SCAN+rVV10 run on VSe2 (No. 166), on the lattice of SnSe2 finished: magnetic moment per atom = 0.37 μB/atom
PBEsol run on Co2Ag2Ir3 (No. 8), +0.8% biaxial strain in the (001) plane finished: magnetic moment per atom = 0.58 μB/atom
HSE06 run on Ba2SrAl2SnSe9 (No. 164) finished: calculated bandgap = 0.00 eV
HSE06 run on W2Mo2NbCrC6 (No. 8) finished: atomic volume = 10.1 A^3/atom
PBEsol run on Mg2PbZnTe4 (No. 6) (remark: doubtful) finished: hole effective mass (harmonic mean over directions) = 0.353 m_0
rev-vdW-DF2 run on Nb2ZrSeTe5 (P3m1), -2.4% biaxial strain in the (0001) plane finished: density of electronic states g(E) within roughly 0.2 eV on either side of the Fermi level = 0.690 states/eV per atom, strain-induced change in total energy = 11.00 meV per atom, ⟨σ_∥⟩ (tension positive) = -2.626 GPa
PBEsol run on Cd2Mn2SSe3 (No. 1) finished: magnetic moment per atom = 0.00 μB/atom
v2-sregTM run on CrSn2O6 (No. 136), -1.6% uniaxial strain along [110] finished: calculated bandgap = 0.39 eV